{"compound": "bilayer of WSiGeN4 (N-Si-N-W-N-Ge-N from the bottom) in AbBcBbA CaAbAaC stacking", "system": "sites lettered from the bottom, anions in capitals", "method": "HSE06-D3(BJ) on r2SCAN+rVV10 geometries", "remark": "not checked against measurements; sensitive to the layer spacing, which this method didn't relax", "energy referenced to the AbBcBbA BcCaCcB stacking configuration [meV per unit cell]": -7.61}